First-principles data

compound  space group  case  expt.  functional  remark  enthalpy of formation [eV per atom]
TiSTe  P-6m2  -  -  RPA@PBEsol  doubtful: it includes the strain energy of another functional's geometry  -0.9
Ir₄Pd₂InGa₅  No. 139  -  -  SCAN  doubtful: it includes the strain energy of another functional's geometry  -0.4
Tl₂PdHgI₆  No. 12  -  -  PBEsol  -  -0.6
Cs₂Ni₂CoS₄  No. 69  -  -  N12  -  -0.7
HfMoS4  C2/c  -  -  rVV10  -  -1.1
LaPtCu₂  No. 160  -  -  HSE06  -  -0.6
ordered Na₂Se₀.₂₅S₀.₇₅  No. 221  -  -  PET-OMat-S (machine-learned potential)  -  -1.1
ZrRuS  F-43m  -  -  PET-OMat-S (machine-learned potential)  -  -0.6
SnTi2S6  C2/m  -  -  rVV10  -  -1.1
L21 TiAu₂In  -  -  -  r2SCAN  -  -0.3
Ni2In-type CaH₂  No. 194  initial symmetry P63/mmc  CaH2 (Pnma): formation enthalpy -186.2 kJ/mol (298 K)  PBEsol+D3  -  -0.7
Ag₃AuTe₂  No. 155  -  -  PBEsol  -  0.1
In₃GaSbPAs₂  No. 8  -  -  PBEsol  -  -0.1
CaCo2SiSn  I4mm  -  -  HSE06  -  -0.2
Zr3Ta2Al  Cmmm  -  -  HSE06  -  0.0
CuAg  No. 187  -  -  RPA@r2SCAN  -  0.1
Pt₅AgSi  No. 123  -  -  PBEsol  -  -0.3
LuZrZn₆  No. 187  -  -  r2SCAN  -  -0.3
PbGe7  P3m1  -  -  PBEsol  -  0.1
ordered W₀.₅Mo₀.₅Pd₂  No. 123  -  -  HSE06  doubtful: it includes the strain energy of another functional's geometry  -0.1
ScSb3Se4TeS  Pm  -  -  r2SCAN+D3(BJ)  -  -0.6
BaMgCuAs₂  No. 119  -  -  PBEsol  -  -0.7
PdNiSn  No. 129  -  -  SevenNet-l3i5 (machine-learned potential)  -  -0.4
ordered Ba₀.₂₅Ca₀.₇₅O  No. 65  -  -  r2SCAN  -  -3.0